DFT results

With rev-vdW-DF2, we obtain for the reaction CH3CH(CH3)NCH2* → CH3CH(CH3)NCH* + H* on Ni(111) a C-H bond length in the transition state (breaking bond) of 1.56 Å, an imaginary frequency of the transition state (magnitude, rigid slab) of 850 cm⁻¹, a net atomic Bader charges summed over the adsorbate in the transition state of -0.42 e and a zero-point energy correction to the forward activation energy of -0.12 eV. With rev-vdW-DF2, we obtain for the reaction CH3CHCH2* → CH3CHCH* + H* on Ru(0001) a C-H bond length in the transition state (breaking bond) of 1.56 Å, an imaginary frequency of the transition state (magnitude, rigid slab) of 812 cm⁻¹, a net atomic Bader charges summed over the adsorbate in the transition state of -0.37 e and a zero-point energy correction to the forward activation energy of -0.13 eV. With rev-vdW-DF2, we obtain for the Langmuir–Hinshelwood reaction of Ir(acac)2 with atomic oxygen to give Ir(CH3C(O)CC(CH3)O)(acac)* and OH* on the Ir(211) facet (acac: acetylacetonate) (remark: the barrier may be too low, as DFT didn't follow the whole path; the barrier may be far too high, as the path may not begin at the reactant's lowest pose) a C-H bond length in the transition state (breaking bond) of 1.54 Å, a H-O bond length in the transition state (forming bond) of 1.09 Å, an imaginary frequency of the transition state (magnitude, rigid slab) of 507 cm⁻¹, a net atomic Bader charges summed over the adsorbate in the transition state of -0.40 e and a zero-point energy correction to the forward activation energy of -0.04 eV. With rev-vdW-DF2, we obtain for the reaction CH2CH(C)O* + O* → CHCH(C)O* + OH* on Mo(111) a C-H bond length in the transition state (breaking bond) of 1.46 Å, a H-O bond length in the transition state (forming bond) of 1.20 Å, an imaginary frequency of the transition state (magnitude, rigid slab) of 1397 cm⁻¹, a net atomic Bader charges summed over the adsorbate in the transition state of -2.90 e and a zero-point energy correction to the forward activation energy of -0.13 eV. With rev-vdW-DF2, we obtain for cyclo[C(CHCH3)CHCHCHCH](ads) → cyclo[C(CHCH2)CHCHCHCH](ads) + H(ads) on the mixed Ru/Si-terminated (110) surface of CsCl-structured RuSi a C-H bond length in the transition state (breaking bond) of 1.68 Å, an imaginary frequency of the transition state (magnitude, rigid slab) of 758 cm⁻¹, a net atomic Bader charges summed over the adsorbate in the transition state of -0.40 e and a zero-point energy correction to the forward activation energy of -0.15 eV. Calculations on the reaction CH2C(O)CHC(C)O* → CHC(O)CHC(C)O* + H* on Rh(211) with rev-vdW-DF2 yield a C-H bond length in the transition state (breaking bond) of 1.61 Å, an imaginary frequency of the transition state (magnitude, rigid slab) of 823 cm⁻¹, a net atomic Bader charges summed over the adsorbate in the transition state of -1.09 e and a zero-point energy correction to the forward activation energy of -0.16 eV. Calculations on the reaction Cu(hfac)2* → Cu(CF3C(O)CC(CF3)O)(hfac)* + H* on Cu(111) (hfac: hexafluoroacetylacetonate) with rev-vdW-DF2 (remark: the barrier may be too low, as DFT didn't follow the whole path) yield a C-H bond length in the transition state (breaking bond) of 1.66 Å, an imaginary frequency of the transition state (magnitude, rigid slab) of 858 cm⁻¹, a net atomic Bader charges summed over the adsorbate in the transition state of -1.24 e and a zero-point energy correction to the forward activation energy of -0.22 eV. With rev-vdW-DF2, we obtain for the reaction CH3NCH* → CH2NCH* + H* on Si-terminated CoSi2(111) a C-H bond length in the transition state (breaking bond) of 1.73 Å, an imaginary frequency of the transition state (magnitude, rigid slab) of 611 cm⁻¹, a net atomic Bader charges summed over the adsorbate in the transition state of -1.56 e and a zero-point energy correction to the forward activation energy of -0.18 eV. With rev-vdW-DF2, we obtain for the elementary step cyclo[CH2CH2CH2CH2CH2CH2]_ads → cyclo[CH2CH2CH2CH2CH2CH]_ads + H_ads at the Al-terminated Al3Ti(110) surface a C-H bond length in the transition state (breaking bond) of 1.74 Å, an imaginary frequency of the transition state (magnitude, rigid slab) of 1079 cm⁻¹, a net atomic Bader charges summed over the adsorbate in the transition state of -0.98 e and a zero-point energy correction to the forward activation energy of -0.20 eV.